ZrGaAl2 (I4/mmm), pressurized to 20 GPa
functional: MACE-MPA-0 (machine-learned potential)
lowest optical phonon frequency at Γ (imaginary shown as negative): 125.0 1/cm

β1-Cu3Al (Fm-3m), +1% biaxial strain in the (111) plane
functional: hybrid DFT (HSE06)
lowest optical phonon frequency at Γ (imaginary shown as negative): 145.2 1/cm

beta-vanadium pentoxide, +2.4% (001) biaxial strain
functional: r²SCAN+D3(BJ)
lowest optical phonon frequency at Γ (imaginary shown as negative): 80.06 1/cm

Ga3AlN3Sb (Cm), -2.4% biaxial strain in the (001) plane
functional: DFT (PBEsol)
lowest optical phonon frequency at Γ (imaginary shown as negative): 109.5 1/cm

Li2MgZnSb2 (P-4m2)
functional: SOGGA
lowest optical phonon frequency at Γ (imaginary shown as negative): 56.32 1/cm

ZnPbAsSb (Cc)
functional: DFT (PBEsol)
lowest optical phonon frequency at Γ (imaginary shown as negative): 37.73 1/cm

NaSr2LaSe4 (P2/m)
functional: DFT (r2SCAN)
lowest optical phonon frequency at Γ (imaginary shown as negative): 64.18 1/cm

Cd4SSe3 (Pm)
functional: DFT (PBEsol)
lowest optical phonon frequency at Γ (imaginary shown as negative): 33.49 1/cm